Calculated properties

Q: What does ωB97M-V/SMD//B3LYP-D4 with 12 explicit outer waters give for the dissociation of [Hg(C2H5NO2)(OH)(H2O)]⁺ into [Hg(C2H4NO2)(OH)], H2O and H⁺ in water (ligand, in any protonation state: glycinate) (remark: this method missed its lab check; the method's mean absolute error on like measurements is 1.6 log units)?
A: The pKa (25 °C) is 2.8 and the standard Gibbs free energy of reaction at 25 °C is 16.2 kJ mol⁻¹.

Task: estimate the ωB97M-V/SMD//B3LYP-D4 with 12 explicit outer waters result for the aqueous equilibrium [Ca(C6H4O2)(H2O)6] ⇌ [Ca(C6H4O2)(OH)(H2O)4]⁻ + H2O + H⁺ (ligand, in any protonation state: catecholate) (remark: this method missed its lab check; the method's mean absolute error on like measurements is 1.6 log units).
Answer: pKa (25 °C) 12.6 and standard Gibbs free energy of reaction at 25 °C 71.7 kJ mol⁻¹